Simulation summary

We ran PBEsol+SOC on a neutral Cl-on-In antisite in MgInCl3 [Pm-3m] (40-atom cell) (remark: doubtful: the moment doesn't fit the electron count, so bands are partly filled on this k-mesh) and found that its net spin moment of the cell is 1.315 μB, its largest spin moment on one atom is 0.522 μB and its largest orbital moment on one atom, in size is 0.099 μB.
We ran GGA-PBEsol on Ni substituting for Zn (site 1 of 2) in ZnAs2 [P21/c] (1 in 8) (remark: doubtful) and found that its net spin moment of the cell is 0.155 μB and its largest spin moment on one atom is 0.070 μB.
We ran LDA on a neutral Se vacancy (site 1 of 3) in W3VS5Se3 [P3m1] (36-atom cell) (remark: doubtful: the smearing may have much effect on the result) and found that its net spin moment of the cell is 0.007 μB and its largest spin moment on one atom is 0.001 μB.
When As_S in ordered CuBS0.5Se1.5 [C2, No. 5] (1 in 4) is calculated with mBEEF (remark: doubtful: the moment doesn't fit the electron count, so bands are partly filled on this k-mesh), the net spin moment of the cell is 0.890 μB and the largest spin moment on one atom is 0.159 μB.
We ran GGA-PBEsol on Sb_Sn in cubic antiperovskite SnCa3O (1 in 8) (remark: doubtful) and found that its net spin moment of the cell is 0.242 μB and its largest spin moment on one atom is 0.005 μB.
We ran BEEF-vdW on N_O (site 3 of 4) in Ti2ScYO7 [C2, No. 5] (14.3% N) and found that its net spin moment of the cell is 1 μB and its largest spin moment on one atom is 0.540 μB.
When Fe_Co in CoSr2O2Cl2 [I4/mmm, No. 139] (1 in 5) is calculated with r²SCAN, the net spin moment of the cell is 14.9 μB and the largest spin moment on one atom is 3.520 μB.
We ran WC on Rh_Al in Al6Ca4O13 [I-43m, No. 217] (1 in 12) and found that its net spin moment of the cell is 2 μB and its largest spin moment on one atom is 1.283 μB.
When Cr_Mn in H2MnP2O7 [C2/c, No. 15] (1 in 4) is calculated with TASK, the net spin moment of the cell is 19 μB and the largest spin moment on one atom is 4.683 μB.
When Au substituting for Sn in Sr2SnO4 [P42/ncm] (1 in 4) is calculated with GGA-PBEsol (remark: doubtful: the moment doesn't fit the electron count, so bands are partly filled on this k-mesh), the net spin moment of the cell is 0.778 μB and the largest spin moment on one atom is 0.279 μB.
We ran LDA on Ag_Cd in orthorhombic SnCd2O4 (1 in 8) (remark: doubtful: the moment doesn't fit the electron count, so bands are partly filled on this k-mesh) and found that its net spin moment of the cell is 0.581 μB and its largest spin moment on one atom is 0.214 μB.
We ran LDA+U on Fe_Cu in delafossite AlCuO2 [R-3m, No. 166] (25% Fe) and found that its net spin moment of the cell is 3 μB and its largest spin moment on one atom is 3.115 μB.
We ran HSE06 on Cd_Al in AlGa5P2Sb4 [P3m1, No. 156] (1 in 4) (remark: doubtful) and found that its net spin moment of the cell is 0.000 μB and its largest spin moment on one atom is 0.000 μB.
We ran r²SCAN on Hg_Al in rhombohedral AlLaO3 (1 in 14) and found that its net spin moment of the cell is 1 μB and its largest spin moment on one atom is 0.248 μB.
We ran vdW-DF-C09 on Au_Ge in CaIrO3-type MgGeO3 (1 in 6) (remark: doubtful: the moment doesn't fit the electron count, so bands are partly filled on this k-mesh) and found that its net spin moment of the cell is 0.875 μB and its largest spin moment on one atom is 0.329 μB.
We ran mBEEF on Cd_Nb in wolframite NbInO4 (1 in 4) and found that its net spin moment of the cell is 3 μB and its largest spin moment on one atom is 0.704 μB.